formula & case & method & remark & surface density that minimises the energy per adsorbed molecule (2.04, 2.44 and 3.05 compared) [molecules/nm²] \\
\hline
4H-SiC(0001), with one OH on each top Si atom & ordered monolayer of the aminosilane C8H21NSi (O-H* + R-SiMe2(NMe2) → O-SiMe2R* + HNMe2, R = butyl) & optB88-vdW on rev-vdW-DF2 geometries & this kind of calculation missed its lab check; on the hexagonally stacked one of this polytype's two terraces; at one density or more, the reference surface relaxed to a lower form & 2.04 \\